C10H12N2 (Cc, no. 9), 1 GPa | r2SCAN0 | computed electronic band gap: 4.67 eV
AgIn4AlSe8 (P-42m, no. 111) | MS2 | computed electronic band gap: 0.76 eV
RbMg4Bi3 (P4/mmm) | DFT-r2SCAN | computed electronic band gap: 0.89 eV
BiAlF6 (R-3, no. 148) | DD-r2SCANH | computed electronic band gap: 9.39 eV
Fe2CoNi (P4/mmm, no. 123) | DFT-r2SCAN | computed electronic band gap: 0.00 eV
Cs2InH5 (P4/mmm, no. 123), under uniaxial strain of +2% in the [110] direction, other dimensions fixed | DFT (LDA) | computed electronic band gap: 1.25 eV
Be2Hg6S5Se3 (P3m1) | DFT-HSE06 | computed electronic band gap: 0.37 eV
cadmium metagermanate (R-3c, no. 167) | DFT-PBEsol | computed electronic band gap: 1.08 eV